compound, system, functional, remark, result
gas-phase dissociative electron attachment e⁻ + ZnMeF → ZnF + CH3⁻, -, r²SCAN-D4//ωB97X-D3(BJ), not checked against measurements, thermochemical threshold at 0 K 3.20 eV
amorphous SiO2 with 4.1 OH per 100 Å² of surface, "reaction OH* + triazole → C2H2N3* + H2O (triazole = 1,2,4-triazole), 1.45 nm² cell", r²SCAN+rVV10, this method missed its lab check on barriers; one patch of a glass that a learned potential made; the slab has a lower form, Ea from the adsorbed state 1.36 eV; energy of the transition state with respect to the separated reactants 0.11 eV